DFT results

Compound, Symmetry, Method, E_form [eV per atom]
Cr₂Ge₃O₁₀, "Cm, No. 8", r2SCAN+U+rVV10, -1.97
CrIr2O7, Immm, r2SCAN+rVV10, -1.18
MgInSi, "Pnma, No. 62", r2SCAN, 0.10
AgMn2InTe4, I-42m, r2SCAN+rVV10, -0.43
MgTaN₂, "P6₃/mmc, No. 194", r2SCAN, -1.30
Ga7Ge2, I4/mmm, r2SCAN, 0.16
TaCo₄Ge₄, "P2₁, No. 4", r2SCAN, -0.08
AuHfTiO₅, "Pbcn, No. 60", r2SCAN+U, -2.71
AgNbO₃ (silver niobate), "R3̄, No. 148", r2SCAN, -2.08
ScGa₂CrSe₆, "P3m1, No. 156", r2SCAN+rVV10, -1.03
CaMn2F6, Ccce, r2SCAN+U, -3.37
AgCuTh₂N₂Te₂, "P4̄m2, No. 115", r2SCAN, -1.30
YFe3Ir2, P6/mmm, r2SCAN, -0.28
GeW₂O₇, "P2₁/c, No. 14", r2SCAN+U+rVV10, -2.03
ScAl₃B₄O₁₂, "C2, No. 5", r2SCAN, -2.97
Nb₃Cr₂In, "P6₃/mmc, No. 194", r2SCAN, 0.11